Computed values

PBE0-D3(BJ) run on gaseous CrO2(OH)2 finished: shortest Cr-O distance, centre to ligand = 1.545 Å, upper end of the range of central Cr to ligand O distances = 1.742 Å, partial charge on the central Cr from IAO population analysis = 1.53 e, Bader charge of the central Cr atom = 2.21 e